[r²SCAN+rVV10] tetragonal (P42/nmc) HfO2 with La on 6.25% of the cation sites and W on 3.12% of the cation sites, stress-free, one quasi-random Hf29La2WO64 cell (remark: not checked against measurements; the tetragonal cell is distorted, and is tetragonal only on average): shortest pseudocubic lattice parameter = 5.088 Å, intermediate pseudocubic lattice parameter = 5.105 Å, largest of the three pseudocubic cell lengths = 5.215 Å
[DFT-r2SCAN] charge-compensated Be-doped HfO2, space group Pbcn (No. 60), 3.12% cation-site doping, 1.56% of O sites vacant, stress-free, one quasi-random Hf31BeO63 cell (remark: not checked against measurements): shortest pseudocubic lattice parameter = 4.916 Å, intermediate pseudocubic lattice parameter = 5.214 Å, largest of the three pseudocubic cell lengths = 5.724 Å